Simulation summary

1. LuY<sub>2</sub>Fe<sub>6</sub>Co<sub>3</sub> (R-3m): N12 (remark: doubtful: it includes the strain energy of another functional's geometry) mixing energy relative to LuY<sub>2</sub>Fe<sub>9</sub> and LuY<sub>2</sub>Co<sub>9</sub> in the R-3m structure -1.557 meV/atom
2. HfIr3Ge4 (Pm): vdW-DF2 density of states within about 0.4 eV of the Fermi energy 0.460 states/eV per atom
3. Ta<sub>3</sub>Sn (Pm-3n), substitutional antimony impurity at the tin site (SbSn), substituted fraction x = 1/16: BEEF-vdW density of states within about 0.4 eV of the Fermi energy 0.956 states/eV per atom
4. (110)-oriented MnFe<sub>2</sub>PdNi<sub>2</sub> surface (P4mm), slab thickness = 5.5 Å: HSE06 work function 4.35 eV
5. La<sub>2</sub>AgCu, thin film exposing the (110) face, approximately 8 Å thick: r²SCAN work function 2.95 eV
6. CuIn2PSe2 (I-4m2), (100) surface, 4.1 Å film: HSE06 ionization potential 5.39 eV
7. LaAlGe2 (Cmcm), (001) surface, 7.1 Å film: BEEF-vdW (remark: doubtful: it includes the strain energy of another functional's geometry) surface energy σ 0.49 J/m2
8. (010)-oriented Pt<sub>5</sub>NiGe<sub>3</sub> surface (Amm2), slab thickness = 5.8 Å: r²SCAN density of states within about 0.2 eV of the Fermi energy 0.502 states/eV per atom
9. Y2Ni2Ga (Immm), (100) surface, 8.3 Å film: r²SCAN mean nearest-neighbour distance 2.566 angstrom, extent of the slab's atomic coordinates along the surface normal 6.346 angstrom, shortest interatomic contact 2.357 angstrom
10. ordered Sc<sub>2</sub>Si<sub>0.5</sub>Ge<sub>0.5</sub>O<sub>5</sub> (I-4m2): HSE06 (remark: doubtful: it includes the strain energy of another functional's geometry) mixing energy relative to Sc<sub>2</sub>SiO<sub>5</sub> and Sc<sub>2</sub>GeO<sub>5</sub> in the I41/amd structure 2.923 meV/atom
11. Ti<sub>5</sub>InBi<sub>2</sub> (I4/mcm): HSE06 density of states within about 0.4 eV of the Fermi energy 0.596 states/eV per atom
12. Ca4Cu (P-1), neutral Ca vacancy (7-fold site), 30-atom cell: vdW-DF-cx density of states within about 0.4 eV of the Fermi energy 0.922 states/eV per atom
13. Y<sub>5</sub>Bi<sub>4</sub>S (I4/m), neutral bismuth monovacancy (VBi), relative to the pure elements, supercell of 30 atoms: HSE06 (remark: doubtful: it includes the strain energy of another functional's geometry) defect formation enthalpy ΔH<sub>f</sub> 3.27 eV
14. KRbCdCl<sub>2</sub>Br<sub>2</sub> (Cmcm): PET-OMAD-S+D3(BJ) (machine-learned potential) formation enthalpy -1.66 eV/atom
15. ordered In<sub>0.5</sub>Ga<sub>0.5</sub>S<sub>0.5</sub>Te<sub>0.5</sub> (P-6m2), substitutional arsenic impurity at the tellurium site (AsTe), substituted fraction x = 1/8: r²SCAN+D3(BJ) theoretical energy gap between occupied and unoccupied states 0.000 eV
16. Ti2CoCu (Fm-3m), (110) surface, 8.4 Å film: r²SCAN mean nearest-neighbour distance 2.402 angstrom, extent of the slab's atomic coordinates along the surface normal 6.663 angstrom, shortest interatomic contact 2.349 angstrom
17. RuAgO4 (C2/c): HSEsol density of states within about 0.4 eV of the Fermi energy 0.255 states/eV per atom
18. Li3CeSb2 (P-3m1), (10-10) surface, 7.9 Å film: r²SCAN maximum site-projected spin moment 1.045 μ_B
19. (11-20)-oriented NaBeP surface (P-6m2), slab thickness = 3.7 Å: HSE12s theoretical min. direct gap 1.657 eV
20. Fe<sub>2</sub>Co<sub>3</sub>Pt<sub>4</sub> (C2/m): PBEsol+DMFT maximum PM-phase persistent d-shell moment 2.549 μ_B, largest instantaneous d-electron local moment 2.795 μ_B
21. CaZn3Ge2 (C2/m), (100) surface, 14.4 Å film: vdW-DF2 density of states within about 0.2 eV of the Fermi energy 0.326 states/eV per atom
22. Hg<sub>3</sub>Zn<sub>3</sub>Se<sub>2</sub>Te<sub>4</sub> (Pmm2), neutral zinc antisite on the mercury site (ZnHg) (site 2 of 3), relative to the pure elements, supercell of 24 atoms: HSE06 defect formation enthalpy ΔH<sub>f</sub> -0.85 eV
23. (11-20)-oriented HgGa<sub>4</sub>Sb<sub>4</sub>Te surface (R3m), slab thickness = 4.4 Å: r²SCAN+SOC (remark: doubtful: it includes the strain energy of another functional's geometry) surface energy σ 0.36 J/m2
24. AuCu<sub>3</sub> (P6<sub>3</sub>/mmc), substitutional manganese impurity at the copper site (MnCu), substituted fraction x = 1/18: r²SCAN+rVV10 (remark: doubtful: it includes the strain energy of another functional's geometry) substitution energy E<sub>sub</sub> -0.31 eV